Computed values

PBE0-D3(BJ)/SMD//B3LYP-D4 with no outer waters and a literature proton hydration energy predicts that the aqueous half-reaction [Cu(H2PO2)(H2O)5]⁺ + e⁻ → [Cu(H2PO2)(H2O)2] + 3 H2O (ligand, in any protonation state: hypophosphite) (remark: the same calculation in ωB97M-V/SMD missed its lab check; the method's mean absolute error on like measurements is 0.38 V) has a standard electrode potential vs SHE of 0.42 V.
LC-ωPBE-D3(BJ)/SMD//B3LYP-D4 with no outer waters and a literature proton hydration energy gives the aqueous half-reaction [Ce(C10H12N2O8)(H2O)2] + e⁻ ⇌ [Ce(C10H12N2O8)(H2O)2]⁻ (ligand, in any protonation state: ethylenediaminetetraacetate) (remark: the same calculation in ωB97M-V/SMD missed its lab check; the method's mean absolute error on like measurements is 0.44 V) a standard electrode potential vs SHE of 1.44 V.
ωB97M-V/SMD//B3LYP-D4 with 12 explicit outer waters plus a DLPNO-CCSD(T) correction found without them predicts that the reduction [PtCl(OH)5]²⁻ + 2 H⁺ + 2 e⁻ = [PtCl(OH)3]²⁻ + 2 H2O in aqueous solution (remark: the method's mean absolute error on like measurements is 0.08 V) has a standard electrode potential vs SHE of 0.87 V.
r2SCAN-D4/SMD//B3LYP-D4 with 12 explicit outer waters predicts that the aqueous half-reaction [WO2F(OH)2(H2O)]⁻ + H⁺ + e⁻ ⇌ [WOF(OH)3]⁻ + H2O (remark: the method's mean absolute error on like measurements is 0.30 V) has a standard electrode potential vs SHE of -0.98 V.